{"formula": "triclinic V48Ga15BC15N", "sg": "P1, #1", "xc": "DFT-r2SCAN", "magnetization M [Bohr magnetons per atom]": 0.00}
{"formula": "rhombohedral CdZn2O3", "sg": "R3m, #160", "xc": "r2SCAN+rVV10", "magnetization M [Bohr magnetons per atom]": 0.00}
{"formula": "tetragonal Ac4Bi2O", "sg": "I4/mmm, #139", "xc": "DFT-r2SCAN", "magnetization M [Bohr magnetons per atom]": 0.00}
{"formula": "orthorhombic Ba3Sc2Cu6Ga2O5", "sg": "Pmm2, #25", "xc": "DFT-r2SCAN", "magnetization M [Bohr magnetons per atom]": 0.00}
{"formula": "cubic Cs6SiTeF8", "sg": "Fm-3m, #225", "xc": "r2SCAN+rVV10", "magnetization M [Bohr magnetons per atom]": 0.00}
{"formula": "hexagonal CrV2Te3", "sg": "P6322, #182", "xc": "r2SCAN+rVV10", "remark": "the magnetic order is undecided", "magnetization M [Bohr magnetons per atom]": 0.17}
{"formula": "Li4Sr3Ge2N6", "sg": "Cm", "xc": "DFT-r2SCAN", "magnetization M [Bohr magnetons per atom]": 0.00}
{"formula": "monoclinic Bi2Cr3O12", "sg": "C2/c, #15", "xc": "r2SCAN+rVV10", "magnetization M [Bohr magnetons per atom]": 0.00}